formula & symmetry & system & method & remark & result \\
\hline
Mn4FeRu3Ni4Ga4 & P-43m & - & DFT (PBEsol) & - & ρ 9.286 g/cm3; mean distance to the closest neighbouring atom 2.485 Å; a 5.803 Å; mean Ru–neighbor distance (8 nearest neighbors) 2.529 Å; mean Fe–neighbor distance (8 nearest neighbors) 2.463 Å \\
Al2SnWO8 & Cm & Sb replacing Sn (Sb_Sn), 1 in 4 & r²SCAN+D3(BJ)-ATM & - & ΔE_sub 1.15 eV \\
LaRhGa & P4/nmm & (100) surface, 8.6 Å film & r²SCAN+D3(BJ)+SOC & - & electron work function 3.23 eV \\
Zr2Pd2AlSb & I-42d & (110) surface, 6.6 Å film & r2SCAN meta-GGA & - & surface energy per unit area 1.79 J/m2 \\
Zr6AuAg & Pm-3 & - & BEEF-vdW & - & mean density of states in a window of roughly ±0.4 eV centred on E_F 1.145 states/eV per atom \\
InGaSeTe & - & Mg replacing In (Mg_In) in a sheet, 1 in 9 & r²SCAN+rVV10 & doubtful & ΔE_sub 0.01 eV \\
Sn2Pt3S2Se8 & P3m1 & P substituting for S (next to 3 Pt), 1 in 6 & HSE06+D3(BJ) & - & ΔE_sub 0.39 eV \\
SnGeO4 & Pmmm & (001) surface, 9.8 Å film & SCAN & doubtful: it includes the strain energy of another functional's geometry & surface energy per unit area 1.31 J/m2 \\